Calculated properties

Within DFT (r2SCAN), a neutral Au vacancy in Li2AuGe (F-43m) (32-atom cell) is found to have a DOS near EF (about ±0.4 eV) of 0.267 states/eV per atom.